DFT results

DFT-r2SCAN predicts that Zn3Pd8La3 (C2/m) has a DOS at EF of 0.51 per eV per atom.
DFT-r2SCAN gives AlYb2Ge3 (Pnma) a DOS at EF of 0.73 per eV per atom.
DFT-r2SCAN gives In3CoSc8 (P6_3mc) a DOS at EF of 0.21 per eV per atom.
DFT-r2SCAN gives Ti2Mo5 (R-3m) a DOS at EF of 0.74 per eV per atom.
DFT-r2SCAN gives In4Pd2Lu5 (Pbam) a DOS at EF of 0.50 per eV per atom.
DFT-r2SCAN predicts that In2Ba (Imma) has a DOS at EF of 0.19 per eV per atom.
r2SCAN+U predicts that Co2Bi2O7 (Fd-3m) has a DOS at EF of 0.14 per eV per atom.
DFT-r2SCAN predicts that ScPd6Sn (P4/mmm) has a DOS at EF of 0.30 per eV per atom.
DFT-r2SCAN gives Ga5Ni4Co (P4/mmm) a DOS at EF of 0.39 per eV per atom.
r2SCAN+U predicts that Mn2BiCaO6 (Pmn2_1) has a DOS at EF of 0.16 per eV per atom.
DFT-r2SCAN predicts that Fe13Si3 (Amm2) has a DOS at EF of 0.47 per eV per atom.
DFT-r2SCAN gives C14 Al2Ca (P6_3/mmc) a DOS at EF of 0.44 per eV per atom.
DFT-r2SCAN gives ScRu3Sn2 (P-3m1) a DOS at EF of 0.29 per eV per atom.
DFT-r2SCAN predicts that Al5Pd3Ca2 (Ibam) has a DOS at EF of 0.41 per eV per atom.
DFT-r2SCAN predicts that Y3Au2In4 (C2/m) has a DOS at EF of 0.44 per eV per atom.
DFT-r2SCAN gives Hf3In3Al2 (P-62m) a DOS at EF of 0.45 per eV per atom.